First-principles data

Crystal & Symmetry & System & Theory & Remark & Result \\
\hline
In2GeSiO7 & Cm & +1.2% biaxial strain in the (001) plane & SevenNet-l3i5 (machine-learned potential) & - & energy difference ΔE with respect to the unstrained lattice 1.812 meV/atom; average in-plane stress (σ$_{xx}$ + σ$_{yy}$)/2 (tensile > 0) 1.881 GPa \\
MnFe$_{2}$Ni$_{2}$ & #107 & +2% uniaxial strain along [001] & MEAM (force field) & - & energy difference ΔE with respect to the unstrained lattice 1.645 meV/atom; uniaxial stress (+ tensile, − compressive) 2.344 GPa \\
Y-123 (YBa$_{2}$Cu$_{3}$O$_{7}$) & - & +3% uniaxial strain along [100] & DFT-PBEsol & doubtful & energy difference ΔE with respect to the unstrained lattice 4.532 meV/atom \\
MoSe$_{2}$ & - & ultrathin sheet, +1% uniaxial strain in its plane, at right angles to a shortest lattice vector & PET-OMAD-S (machine-learned potential) & - & energy difference ΔE with respect to the unstrained lattice 1.034 meV/atom; uniaxial stress (tension positive) 1.032 N/m \\
MgHgS$_{2}$ & #160 & -1.2% biaxial strain in the (0001) plane & DFT (LDA) & - & energy difference ΔE with respect to the unstrained lattice 2.268 meV/atom; average in-plane stress (σ$_{xx}$ + σ$_{yy}$)/2 (tensile > 0) -1.241 GPa \\
alpha-CsSnI3 & Pm-3m & +2.4% uniaxial strain along [111] & MACE-MPA-0 (machine-learned potential) & - & energy difference ΔE with respect to the unstrained lattice 1.031 meV/atom; uniaxial stress (+ tensile, − compressive) 0.281 GPa \\
Sb$_{2}$S$_{3}$ & - & ultrathin sheet, -0.8% uniaxial strain along a shortest lattice vector & DFT-PBE & - & energy difference ΔE with respect to the unstrained lattice 0.495 meV/atom; uniaxial stress (tension positive) -0.582 N/m \\
BeY$_{3}$PS$_{4}$ & #215 & -1.5% biaxial strain in the (001) plane & PW91 & - & energy difference ΔE with respect to the unstrained lattice 3.291 meV/atom; average in-plane stress (σ$_{xx}$ + σ$_{yy}$)/2 (tensile > 0) -1.537 GPa \\
Ti2GaAl & P4/mmm & +2.25% biaxial strain in the (001) plane, other dimensions held & MACE-MPA-0 (machine-learned potential) & - & energy difference ΔE with respect to the unstrained lattice 12.80 meV/atom; average in-plane stress (σ$_{xx}$ + σ$_{yy}$)/2 (tensile > 0) 5.402 GPa \\
CaCdCl4 & - & sheet, +3% uniaxial strain in its plane, at right angles to a shortest lattice vector & PET-OMat-S (machine-learned potential) & - & energy difference ΔE with respect to the unstrained lattice 2.735 meV/atom; uniaxial stress (tension positive) 0.629 N/m \\
BiSbSeTe$_{2}$ & #11 & -1.2% uniaxial strain along [100] & PBE+D3(BJ) & - & energy difference ΔE with respect to the unstrained lattice 0.771 meV/atom; uniaxial stress (+ tensile, − compressive) -0.651 GPa \\
tausonite (SrTiO$_{3}$) & - & +0.75% uniaxial strain along [111] & optB88-vdW & - & energy difference ΔE with respect to the unstrained lattice 0.600 meV/atom; uniaxial stress (+ tensile, − compressive) 2.117 GPa \\
Cs2SbCl6 & I41/amd & -4.5% biaxial strain in the (100) plane, other dimensions held & DFT-PBEsol & - & energy difference ΔE with respect to the unstrained lattice 14.42 meV/atom; average in-plane stress (σ$_{xx}$ + σ$_{yy}$)/2 (tensile > 0) -1.833 GPa \\
Zn$_{2}$InAlO$_{5}$ & #194 & +2% biaxial strain in the (0001) plane & r2SCAN+rVV10 & - & energy difference ΔE with respect to the unstrained lattice 7.855 meV/atom; average in-plane stress (σ$_{xx}$ + σ$_{yy}$)/2 (tensile > 0) 5.434 GPa \\
InGaZnO$_{4}$ & #160 & +1.5% uniaxial strain along [1-100], other dimensions held & PET-OMat-S (machine-learned potential) & - & energy difference ΔE with respect to the unstrained lattice 1.895 meV/atom; uniaxial stress (+ tensile, − compressive) 3.316 GPa \\
HgZnSe2 & P3m1 & +2% biaxial strain in the (0001) plane, other dimensions held & PET-MAD-S 1.6 (machine-learned potential) & - & energy difference ΔE with respect to the unstrained lattice 7.171 meV/atom; average in-plane stress (σ$_{xx}$ + σ$_{yy}$)/2 (tensile > 0) 2.114 GPa \\
Au$_{3}$Cu$_{3}$Sn$_{2}$ & #38 & +1.12% shear strain between [001] and [100] & PET-OMat-S (machine-learned potential) & doubtful: it relaxed to a cell whose proportions differ from the given one's by over 8% & energy difference ΔE with respect to the unstrained lattice 0.235 meV/atom; tangential stress 0.388 GPa \\
WMoTe$_{4}$ & - & ultrathin sheet, +2.4% biaxial strain in its plane & DFT-PBEsol & - & energy difference ΔE with respect to the unstrained lattice 15.74 meV/atom; average in-plane stress (tensile positive) 2.841 N/m \\
NaCrO2 & C2/m & -1.5% biaxial strain in the (001) plane & PET-OMat-S (machine-learned potential) & doubtful & energy difference ΔE with respect to the unstrained lattice 4.842 meV/atom; average in-plane stress (σ$_{xx}$ + σ$_{yy}$)/2 (tensile > 0) -4.882 GPa \\
InAlO$_{3}$ & #146 & +2.25% biaxial strain in the (0001) plane, other dimensions held & DFT-PBEsol & - & energy difference ΔE with respect to the unstrained lattice 15.23 meV/atom; average in-plane stress (σ$_{xx}$ + σ$_{yy}$)/2 (tensile > 0) 9.918 GPa \\
chalcopyrite ZnGeAs$_{2}$ & #122 & +1.5% uniaxial strain along [001], other dimensions held & PET-OMat-S (machine-learned potential) & - & energy difference ΔE with respect to the unstrained lattice 1.472 meV/atom; uniaxial stress (+ tensile, − compressive) 1.353 GPa \\
Mn$_{2}$Co$_{2}$N & #65 & +3% shear strain between [010] and [100] & PET-OMat-S (machine-learned potential) & - & energy difference ΔE with respect to the unstrained lattice 2.411 meV/atom; tangential stress 2.523 GPa \\
2H-WTe$_{2}$ & - & -4.5% biaxial strain in the (0001) plane, other dimensions held & rev-vdW-DF2 & - & energy difference ΔE with respect to the unstrained lattice 59.21 meV/atom; average in-plane stress (σ$_{xx}$ + σ$_{yy}$)/2 (tensile > 0) -8.787 GPa \\
tetragonal SrZrO$_{3}$ & #140 & -0.8% uniaxial strain along [001] & DFT-PBE & - & energy difference ΔE with respect to the unstrained lattice 0.881 meV/atom; uniaxial stress (+ tensile, − compressive) -2.358 GPa \\